Within r2SCAN+rVV10, the reaction O-H* + Mo(cht)(CO)3 → O-Mo(CO)3(cht·H)* (Mo(cht)(CO)3 = tricarbonyl(cycloheptatriene)molybdenum) at a full inhibitor layer of trimethoxy(propyl)silane (bound by Si(nPr)(OMe)3 + H* → SiC5H13O2* + CH4O; 2.8 per nm²), less one molecule per cell, on amorphous SiO2 with 4.1×10¹⁴ OH/cm² (1.45 nm² surface unit cell) (remark: an unconfirmed saddle; one patch of a glass that a learned potential made; the slab has a lower form) is found to have a Bader charge of the reacting O atom at the transition state of -1.52 e, a Bader charge of the reacting H atom at the transition state of 0.26 e, a Bader charge of the reacting Mo atom at the transition state of 1.41 e and a Bader charge of the reacting C atom at the transition state of -0.22 e.

Within r2SCAN+rVV10, the reaction PH2(tBu) → PH(tBu)* + H* (PH2(tBu) = (tert-butyl)phosphine) on amorphous Al2O3 with 7.2×10¹⁴ OH/cm² (1.11 nm² surface unit cell) (remark: one patch of a glass that a learned potential made; the slab has a lower form) is found to have a Bader charge of the reacting O atom at the transition state of -1.50 e, a Bader charge of the reacting Al atom at the transition state of 2.56 e, a Bader charge of the reacting P atom at the transition state of 1.41 e and a Bader charge of the reacting H atom at the transition state of -0.60 e.